Calculations on the reaction SiH* → H* + Si* on Si-terminated TaSi2(10-12) with harmonic transition-state theory on RPBE//rev-vdW-DF2 yield a log10 of the forward rate constant in s⁻¹ (200 °C) of 7.4, a log10 of the forward rate constant in s⁻¹ (300 °C) of 8.4, a log10 of the forward rate constant in s⁻¹ (400 °C) of 9.1 and a log10 of the backward rate constant in s⁻¹ (300 °C, per site at unit coverages) of 8.7.
With harmonic transition-state theory on rev-vdW-DF2, we obtain for CH3NH2* → CH3* + NH2* on Al-terminated Al3Ta(110) (remark: this method missed its lab check on barriers) a log10 of the forward rate constant in s⁻¹ (200 °C) of -4.2, a log10 of the forward rate constant in s⁻¹ (300 °C) of -0.9, a log10 of the forward rate constant in s⁻¹ (400 °C) of 1.4, a log10 of the backward rate constant in s⁻¹ (300 °C, per site at unit coverages) of -9.7 and a log10 of the reaction probability per collision from the gas (300 °C) of -8.5.
With harmonic transition-state theory on RPBE//rev-vdW-DF2, we obtain for the reaction CHCHCHCHCHO* → CHCHCCHCHO* + H* on Ru(0001) a log10 of the forward rate constant in s⁻¹ (200 °C) of 10.8, a log10 of the forward rate constant in s⁻¹ (300 °C) of 11.2, a log10 of the forward rate constant in s⁻¹ (400 °C) of 11.5 and a log10 of the backward rate constant in s⁻¹ (300 °C, per site at unit coverages) of 7.8.
With harmonic transition-state theory on rev-vdW-DF2, we obtain for the reaction cyclo[CCHCHCHCHCH]* + O* → cyclo[CCCHCHCHCH]* + OH* on Rh(111) (remark: this method missed its lab check on barriers) a log10 of the forward rate constant in s⁻¹ (200 °C, per site at unit coverages) of -1.7, a log10 of the forward rate constant in s⁻¹ (300 °C, per site at unit coverages) of 0.9, a log10 of the forward rate constant in s⁻¹ (400 °C, per site at unit coverages) of 2.8 and a log10 of the backward rate constant in s⁻¹ (300 °C, per site at unit coverages) of 5.3.
With harmonic transition-state theory on RPBE//rev-vdW-DF2, we obtain for Rh(CH3NC(CH3)NCH2)(CO)2* → Rh(CO)2* + CH3NC(CH3)NCH2* on the Al/Rh-terminated RhAl(110) surface a log10 of the forward rate constant in s⁻¹ (200 °C) of 9.3, a log10 of the forward rate constant in s⁻¹ (300 °C) of 9.9, a log10 of the forward rate constant in s⁻¹ (400 °C) of 10.3 and a log10 of the backward rate constant in s⁻¹ (300 °C, per site at unit coverages) of 3.3.
With harmonic transition-state theory on r2SCAN+rVV10//rev-vdW-DF2, we obtain for CH4* → CH3* + H* on Mo(321) precovered with 5.4 C/nm² (1.11 nm² cell) (remark: the same calculation in rev-vdW-DF2 missed its lab check on clean surfaces' barriers; the surface itself rearranges; the layer rearranges into a lower form than its reference; the layer has a lower arrangement that the search missed; counts from the reactant's rearranged layer) a log10 of the forward rate constant in s⁻¹ (200 °C) of 9.6, a log10 of the forward rate constant in s⁻¹ (300 °C) of 10.1, a log10 of the forward rate constant in s⁻¹ (400 °C) of 10.5 and a log10 of the backward rate constant in s⁻¹ (300 °C, per site at unit coverages) of -2.7.
Calculations on bond cleavage in MoOCl2* yielding MoOCl* and Cl* on the Mo/N-terminated (001) facet of β-phase Mo2N with harmonic transition-state theory on r2SCAN+rVV10//rev-vdW-DF2 (remark: the same calculation in rev-vdW-DF2 missed its lab check on barriers) yield a log10 of the forward rate constant in s⁻¹ (200 °C) of 12.3, a log10 of the forward rate constant in s⁻¹ (300 °C) of 12.4, a log10 of the forward rate constant in s⁻¹ (400 °C) of 12.4 and a log10 of the backward rate constant in s⁻¹ (300 °C, per site at unit coverages) of 7.3.
Calculations on the surface reaction HCO_ads → CO_ads + H_ads on CoAl(110), Al/Co termination with harmonic transition-state theory on optB88-vdW//rev-vdW-DF2 (remark: the same calculation in rev-vdW-DF2 missed its lab check on barriers; the saddle is mainly another motion than the bond's breaking) yield a log10 of the forward rate constant in s⁻¹ (200 °C) of 7.3, a log10 of the forward rate constant in s⁻¹ (300 °C) of 8.3, a log10 of the forward rate constant in s⁻¹ (400 °C) of 9.1 and a log10 of the backward rate constant in s⁻¹ (300 °C, per site at unit coverages) of -3.4.
With harmonic transition-state theory on rev-vdW-DF2, we obtain for RuF* → Ru* + F* on Al-terminated RuAl(100) (remark: this method missed its lab check on barriers; an earlier saddle may be higher) a log10 of the forward rate constant in s⁻¹ (200 °C) of 12.4, a log10 of the forward rate constant in s⁻¹ (300 °C) of 12.4, a log10 of the forward rate constant in s⁻¹ (400 °C) of 12.4 and a log10 of the backward rate constant in s⁻¹ (300 °C, per site at unit coverages) of 5.8.
With harmonic transition-state theory on r2SCAN+rVV10//rev-vdW-DF2, we obtain for splitting of chemisorbed WOCl4 into adsorbed WCl4 and an oxygen adatom on Si-terminated WSi2(112) with the tetragonal structure (remark: the same calculation in rev-vdW-DF2 missed its lab check on barriers; the surface itself rearranges; a lower path, on which other bonds change too, may exist; a reactant or product has no intact minimum) a log10 of the forward rate constant in s⁻¹ (200 °C) of 2.5, a log10 of the forward rate constant in s⁻¹ (300 °C) of 4.3, a log10 of the forward rate constant in s⁻¹ (400 °C) of 5.6 and a log10 of the reaction probability per collision from the gas (300 °C) of 0.0.
With harmonic transition-state theory on r2SCAN+rVV10//rev-vdW-DF2, we obtain for scission of surface-bound CHCHCHCHCCHCHCH into surface-bound CHCHCHCHC and CHCHCH on the Al termination of θ-CuAl2(001) (remark: the same calculation in rev-vdW-DF2 missed its lab check on barriers; the surface itself rearranges) a log10 of the forward rate constant in s⁻¹ (200 °C) of -2.3, a log10 of the forward rate constant in s⁻¹ (300 °C) of 0.4, a log10 of the forward rate constant in s⁻¹ (400 °C) of 2.2 and a log10 of the backward rate constant in s⁻¹ (300 °C, per site at unit coverages) of 1.3.
With harmonic transition-state theory on RPBE//rev-vdW-DF2, we obtain for the dissociation of SiCl2N(C(CH3)(NCH3))(CH3)* into Me-amd* and SiCl2* on Si-terminated NiSi2(111) (Me-amd: N,N'-dimethylacetamidinate) a log10 of the forward rate constant in s⁻¹ (200 °C) of 3.3, a log10 of the forward rate constant in s⁻¹ (300 °C) of 5.0, a log10 of the forward rate constant in s⁻¹ (400 °C) of 6.2 and a log10 of the backward rate constant in s⁻¹ (300 °C, per site at unit coverages) of 3.3.
With harmonic transition-state theory on r2SCAN+rVV10//rev-vdW-DF2, we obtain for the surface reaction CpAl(N(CH3)2)2(ads) → Al(N(CH3)2)2(ads) + Cp(ads) on Al/Sc-terminated Al3Sc(111) (remark: the same calculation in rev-vdW-DF2 missed its lab check on barriers) a log10 of the forward rate constant in s⁻¹ (200 °C) of 11.0, a log10 of the forward rate constant in s⁻¹ (300 °C) of 11.6, a log10 of the forward rate constant in s⁻¹ (400 °C) of 11.9, a log10 of the backward rate constant in s⁻¹ (300 °C, per site at unit coverages) of 2.2 and a log10 of the reaction probability per collision from the gas (300 °C) of 0.0.
Calculations on the reaction Nb(N(CH3)2)2* → Nb(CH3NCH2)(N(CH3)2)* + H* on Si-terminated NbSi2(10-12) with harmonic transition-state theory on rev-vdW-DF2 (remark: this method missed its lab check on barriers) yield a log10 of the forward rate constant in s⁻¹ (200 °C) of 3.2, a log10 of the forward rate constant in s⁻¹ (300 °C) of 5.1, a log10 of the forward rate constant in s⁻¹ (400 °C) of 6.4 and a log10 of the backward rate constant in s⁻¹ (300 °C, per site at unit coverages) of 3.3.
With harmonic transition-state theory on rev-vdW-DF2, we obtain for SiHCl3(ads) → SiCl3(ads) + H(ads) on MoSi2(112) (tetragonal, Si termination, O precoverage 12.1 nm⁻²) (1.24 nm² cell) (remark: this method missed its lab check on clean surfaces' barriers; the surface itself rearranges; the layer has a lower arrangement that the search missed; may include a further rebuilding of the surface; only an estimate, as no saddle converged) a log10 of the forward rate constant in s⁻¹ (200 °C) of 2.5, a log10 of the forward rate constant in s⁻¹ (300 °C) of 4.1 and a log10 of the forward rate constant in s⁻¹ (400 °C) of 5.2.
With harmonic transition-state theory on rev-vdW-DF2, we obtain for the reaction TiF2* + H* → TiF* + HF* on Al-terminated Al3Ti(110) (remark: this method missed its lab check on barriers; the saddle is only one stage's, and another may be higher; DFT didn't follow the whole path) a log10 of the forward rate constant in s⁻¹ (200 °C, per site at unit coverages) of -9.5, a log10 of the forward rate constant in s⁻¹ (300 °C, per site at unit coverages) of -5.3, a log10 of the forward rate constant in s⁻¹ (400 °C, per site at unit coverages) of -2.3 and a log10 of the backward rate constant in s⁻¹ (300 °C, per site at unit coverages) of 10.5.